Simulation summary

r²SCAN predicts that Sr2Ca3Rh2 (space group C2/m) has a field gradient Vzz (Sr) of 2.85 ×10²¹ V/m², a field gradient's asymmetry (Sr) of 0.64, a quadrupole coupling size (Sr) of 21.0 MHz, a highest NQR line (Sr) of 3.39 MHz, a field gradient Vzz (Rh) of 2.30 ×10²¹ V/m² and a field gradient's asymmetry (Rh) of 0.81.

r²SCAN gives silver orthosilicate (space group P42/n) a field gradient Vzz (Ag) of -15.8 ×10²¹ V/m², a field gradient's asymmetry (Ag) of 0.56, a field gradient Vzz (Si) of 0.56 ×10²¹ V/m², a field gradient's asymmetry (Si) of 0.00, a field gradient Vzz (O) of 5.37 ×10²¹ V/m² and a field gradient's asymmetry (O) of 0.73.

r2SCAN+rVV10 gives VSbF10 (space group P-1) a field gradient Vzz (V) of -9.11 ×10²¹ V/m², a field gradient's asymmetry (V) of 0.29, a quadrupole coupling size (V) of 11.5 MHz, a highest NQR line (V) of 2.43 MHz, a field gradient Vzz (Sb) of -8.06 ×10²¹ V/m² and a field gradient's asymmetry (Sb) of 0.64.

r2SCAN+rVV10 predicts that C5H6N4O (space group P21/c) has a field gradient Vzz (O) of 19.8 ×10²¹ V/m², a field gradient's asymmetry (O) of 0.61, a quadrupole coupling size (O) of 12.3 MHz and a highest NQR line (O) of 3.46 MHz.

r²SCAN gives Mg7Sn (space group P-6m2) a field gradient Vzz (Sn) of 3.33 ×10²¹ V/m² and a field gradient's asymmetry (Sn) of 0.00.

r²SCAN gives Ba2MgGa2 (space group C2/m) a field gradient Vzz (Mg) of 0.61 ×10²¹ V/m², a field gradient's asymmetry (Mg) of 0.14, a quadrupole coupling size (Mg) of 2.94 MHz and a highest NQR line (Mg) of 0.877 MHz.

r²SCAN gives FeNi9Ge2 (space group P4/mmm) a field gradient Vzz (Fe) of 1.19 ×10²¹ V/m², a field gradient's asymmetry (Fe) of 0.00, a field gradient Vzz (Ge) of 0.64 ×10²¹ V/m², a field gradient's asymmetry (Ge) of 0.00, a quadrupole coupling size (Ge) of 3.04 MHz and a highest NQR line (Ge) of 0.507 MHz.

r²SCAN gives Y4Pd2Zn5 (space group P2/m) a field gradient Vzz (Pd) of 13.0 ×10²¹ V/m², a field gradient's asymmetry (Pd) of 0.54, a quadrupole coupling size (Pd) of 207 MHz and a highest NQR line (Pd) of 59.0 MHz.

r2SCAN+rVV10 gives C7H12AgBrN2O7S (space group P-1) a field gradient Vzz (Br) of 74.6 ×10²¹ V/m², a field gradient's asymmetry (Br) of 0.07, a quadrupole coupling size (Br) of 557 MHz and a highest NQR line (Br) of 279 MHz.

r²SCAN gives HfZr2 (space group Cmcm) a field gradient Vzz (Hf) of 9.64 ×10²¹ V/m², a field gradient's asymmetry (Hf) of 0.13, a quadrupole coupling size (Hf) of 786 MHz and a highest NQR line (Hf) of 168 MHz.

r²SCAN predicts that MoRhPd4 (space group P2/m) has a field gradient Vzz (Mo) of -4.26 ×10²¹ V/m², a field gradient's asymmetry (Mo) of 0.42, a quadrupole coupling size (Mo) of 2.26 MHz, a highest NQR line (Mo) of 0.657 MHz, a field gradient Vzz (Rh) of 3.82 ×10²¹ V/m² and a field gradient's asymmetry (Rh) of 0.69.

r2SCAN+U gives Li2Mn2CrO6 (space group P21) a field gradient Vzz (Cr) of 0.85 ×10²¹ V/m², a field gradient's asymmetry (Cr) of 0.74, a quadrupole coupling size (Cr) of 3.07 MHz and a highest NQR line (Cr) of 1.67 MHz.